Calculated properties

TASK run on H interstitial in the interfacial region of amorphous SiO₂ on the (010) surface of β-Ga₂O₃, 2.1 Å into the β-Ga2O3 from interface 2, bonded to 1 O at charge +1, bonded to 1 O at charge -1 (remark: one site in one model; shallow levels aren't counted; the H stays a proton, with its electrons on the stack's own atoms) finished: stable charge with the Fermi level at the VBM of β-Ga2O3 = 1 e, stable charge with the Fermi level at the CBM of β-Ga2O3 = -1 e